Calculated properties

r2SCAN+rVV10 predicts that the reaction Si-Si + HBr → Si-Br + H-Si of one molecule with one Si-Si bond in H12Si108 model of a-Si:H with 10% H (at one 2.43 Å bond picked for a low product, with the attacked Si bonded to 4 Si, and the leaving Si to 4 Si at angles of 62°, 91° and 119° to the bond) (remark: this method missed its lab check on reaction energies; a learned potential made the glass; some cells of the glass have a lower form; the molecule falls apart with no barrier) has a ΔG of reaction at 25 °C, 1 bar per gas of -1.06 eV, a ΔG of reaction at 400 °C, 1 bar per gas of -0.45 eV and a ΔG of reaction at 900 °C, 1 bar per gas of 0.32 eV.

RPBE//r2SCAN+rVV10 predicts that the reaction Cu(Me2amd)* + H(Me2amd)(g) → Cu(Me2amd)2* + H* (on O) (Me2amd = N,N'-dimethylacetamidinate) at a top Cu atom (originally bonded to 3 O) on CuO (111) surface, no adsorbates (surface area of 1.39 nm² per cell) (remark: not checked against measurements; a state may be metastable; crowded by its periodic images; its electronic state is in doubt; r2SCAN+rVV10 distorts this crystal's cell) has a ΔE of ligand uptake of 1.03 eV.

r2SCAN predicts that an O atom (bonded to 2 In and 1 Zn; to 3 In and 1 Zn without the defect; 3.44 Å from the defect) at an O vacancy (charge +2; the missing O was bonded to 3 In and 1 Zn; nearest metals Zn at 2.1 Å, In at 2.5 Å, In at 2.6 Å, In at 2.8 Å and Zn at 3.1 Å) in amorphous In-Ga-Zn oxide (In:Ga:Zn = 5:1:3) (remark: such values missed their lab check; a learned potential made the glass; includes a lasting rearrangement of the glass) has a ¹⁷O QCC (C_Q) of 4.43 MHz and a quadrupole asymmetry parameter η of 0.69.

r2SCAN with semicore states predicts that an In atom (bonded to 6 O at 2.15 to 2.27 Å) in non-crystalline In–Ga–Zn oxide with [In]:[Ga]:[Zn] = 3:1:1 (quenched sample no. 5, free of defects) (remark: such values missed their lab check, which had only other elements; a learned potential made the glass) has a quadrupole coupling constant C_Q of ¹¹⁵In of 219 MHz.

ωB97M-V//ωB97X-D3(BJ) predicts that the gas-phase reaction CpRu(CO)₂Et + CH3CH2OH → Ru(CH3CH2O)(C2H5)(CO)2 + cyclopentadiene (remark: this method missed its lab check on activation energies; the saddle lies below the separated products) has a ΔH‡(298 K) relative to separated reactants on the singlet surface of 131.8 kJ mol⁻¹.

HISS gives an unsaturated bond on a Ga atom bonded to three N atoms, close to the interface of SiO2 on the polar faces of Al0.25Ga0.75N (0.6 Å into the Al0.25Ga0.75N from interface 1, the metal face, (0001), of Al0.25Ga0.75N against SiO2, total charge 0, reaction: among the atoms of Ga• + NH3, a step that breaks N-H and forms Ga-H) (remark: one path at one site in one model; not checked against measurements) an E_IS − E(DB⁰) − E(NH3, gas) of -1.25 eV and a final-state energy relative to the isolated neutral dangling bond and gas-phase NH3 of 0.11 eV.

r2SCAN+rVV10 predicts that the band of the bend of CH bonded to two C and Ru (mixed with the skeletal bend at CH bonded to two C and Ru; the 5th highest in wavenumber of 7 such; 3 modes per cell) at the reacting site after the step Ru(chd)(CO)3 → Ru(chd)(CO)2* + CO (chd = 1,3-cyclohexadiene) on hydroxylated α-Al2O3(0001), with 15.3 bridging OH per nm² (1.4 nm² cell) (remark: such values missed their lab check in r2SCAN+rVV10; the product may have lower forms) has a ν̃_harm of the band's lowest-wavenumber component of 989 1/cm and a maximum harmonic wavenumber among the band's modes of 1040 1/cm.

harmonic transition-state theory on rev-vdW-DF2 predicts that the reaction Co(CO)3(NO)* → Co(CO)2(NO)* + CO* on Co/Si-terminated CoSi(100) precovered with 4.3 I per nm² (1.17 nm² cell) (remark: this method missed its lab check on clean surfaces' barriers; the surface itself rearranges; an adsorbed state may be short-lived; the barrier may be far too high, as the top wasn't joined to the reactant; no saddle, as the path falls straight to the products; may be too fast, as any rise to the separated fragments isn't counted) has a log10 k_fwd (s⁻¹) at 200 °C of 5.2, a log10 k_fwd (s⁻¹) at 300 °C of 6.5 and a log10 k_fwd (s⁻¹) at 400 °C of 7.4.

HSE06 on r2SCAN geometries gives a Zn atom (bonded to 5 O; 3.19 Å from the defect) at interstitial H (charge +1; as a hydroxyl; nearest metals In at 2.6 Å, In at 2.6 Å, Zn at 2.7 Å, Zn at 2.7 Å and In at 3.0 Å) in non-crystalline In–Ga–Zn oxide with [In]:[Ga]:[Zn] = 5:1:6 (remark: such values missed their lab check; a learned potential made the glass) a ⁶⁷Zn quadrupole coupling constant (C_Q) of 27.4 MHz.

r2SCAN+rVV10 predicts that the reaction O-TiBr3* + H2O → O-TiBr2(OH)* + HBr (co-reactant's ligand exchange; following O-H* + TiBr4 → O-TiBr3* + HBr; the grafted Ti is bonded to one O of the surface) on α-cristobalite SiO2(101) slab with 4.9 single Si–OH groups per square nanometer of surface (in-plane supercell area of 1.63 nm²) has a ZPVE correction to ΔE‡ referenced to the adsorbed reactants of -0.16 eV, a ZPE contribution to the barrier height measured from the separated reactants of -0.03 eV, a ZPE correction to the pre-reaction adsorption energy of 0.14 eV and a ΔZPVE from isolated reactants to isolated products of -0.06 eV.

HISS gives a Mg-vacancy complex in cubic diamond (carbon) (M_tot = 1 μ_B at q = +1, M_tot = 0 μ_B at q = 0) (remark: the spin is unsure; may be a broken-symmetry spin state) a ΔQ (+1/0) of 0.38 amu^½ Å and a peak atomic displacement for the +1/0 charge-state pair of 0.05 angstrom.

optB88-vdW//rev-vdW-DF2 gives the formation of COOH* and H* from HCOOH* on the Rh(111) slab with EtCp preadsorbed at a surface density of 1.9 nm⁻² (in-plane cell area 1.57 nm²) (remark: the same calculation in rev-vdW-DF2 missed its lab check on clean surfaces' barriers; any barrier to entering the layer is left out) a transition-state level on the energy profile, with the gas-phase reactant as zero of -0.23 eV.

PBEsol on r2SCAN geometries predicts that an Y atom occupying an Ta site in amorphous Ta2N (averaged over the different sites) (remark: not checked against measurements; a learned potential made the glass; only 1 site gave a value; sites were chosen for an easy hop of the host's atom) has a solute–vacancy binding energy for an adjacent Ta vacancy (positive = attraction) of 0.72 eV.

PBEsol predicts that Sb_5/RuO2(110) (clean surface) (lowest-energy structure found, unreacted with the surface) (remark: the same calculation in r2SCAN+rVV10 missed its lab check; the slab's magnetism may be an artefact) has a cluster binding energy per atom vs. separated adatoms on the surface (positive = bound) of 0.42 eV, a detachment energy of one atom to an isolated adatom of 0.39 eV, an energy released per atom on forming the adsorbed cluster from free gas-phase atoms (positive if exothermic) of 3.55 eV and a binding energy relative to separate adsorbed clusters of 3 and 2 atoms (positive if bound) of 0.18 eV.

HSE06 on r2SCAN+rVV10 geometries gives Se-In-In-Te-Te-In-In-Se (bottom to top) In2SeTe bilayer of GaSe-type layers in AbbA CbbC stacking (site order: bottom to top, uppercase = anion) (remark: not checked against measurements) a VBM energy at 0.19 of the way from Γ to K, with the vacuum level above the slab set to zero of -5.939 eV, a layer-projected weight of the valence band maximum (VBM) on layer 1 from the bottom of 50 %, a layer-projected weight of the valence band maximum (VBM) on layer 2 from the bottom of 50 %, an E_CBM at Γ w.r.t. the vacuum above the top surface of -4.357 eV, a CBM weight on layer 1 from the bottom of 50 % and a CBM weight on layer 2 from the bottom of 50 %.

G0W0@ωB97X-D3(BJ)//ωB97X-D3(BJ) gives gaseous Ru(Me-amd) (name: (N,N'-dimethylacetamidinato)ruthenium) (remark: not checked against measurements; a ground state's spin is unsure) a binding energy of occupied level 7, counted from the highest, with levels of like energy grouped of 8.6 eV, a binding energy of occupied level 8, counted from the highest, with levels of like energy grouped of 9.2 eV, a binding energy of occupied level 9, counted from the highest, with levels of like energy grouped of 9.7 eV, a binding energy of occupied level 10, counted from the highest, with levels of like energy grouped of 10.0 eV, a binding energy of occupied level 11, counted from the highest, with levels of like energy grouped of 10.5 eV and a binding energy of occupied level 12, counted from the highest, with levels of like energy grouped of 11.1 eV.